| Crystal | Space group | System | Functional | Remark | Result |
|---|---|---|---|---|---|
| trigonal ordered PtS₀.₈Se₁.₂ | P3m1, trigonal | - | rVV10 | - | D(E) averaged from about 0.4 eV below to about 0.4 eV above EF 0.243 states/eV per atom |
| trigonal Fe₂Ga₂S₅ | P-3m1, trigonal | - | HSE06 hybrid DFT | not the ground state | largest on-site spin moment 3.595 μ_B |
| cubic HfIrCuAl | F-43m, cubic | - | PET-OMAD-S (machine-learned potential) | - | bulk modulus 173 GPa |
| HfNb2Zr3GeSi2 | Amm2 | - | optB88-vdW | - | D(E) averaged from about 0.4 eV below to about 0.4 eV above EF 0.539 states/eV per atom |
| tetragonal Hf₂VAuC | P4/mmm, tetragonal | - | N12 | - | D(E) averaged from about 0.4 eV below to about 0.4 eV above EF 0.625 states/eV per atom; spin polarisation of the electronic states near the Fermi level -8.62 %; largest on-site spin moment 0.793 μ_B |
| cubic Fe₃Al (triiron aluminide) | Fm-3m, cubic | Hg-on-Al substitution, substituted fraction x = 1/8 | PET-OMat-S (machine-learned potential) | - | energy of substitution 2.50 eV |
| tetragonal InGaAl₂N₄ | I-42m, tetragonal | Si-on-Al substitution, substituted fraction x = 1/8 | r2SCAN meta-GGA | - | energy of substitution 2.21 eV |
| orthorhombic MgZn₂Te₃ | Cmc2₁, orthorhombic | - | PET-OMat-S (machine-learned potential) | - | heat of formation -0.60 eV per atom |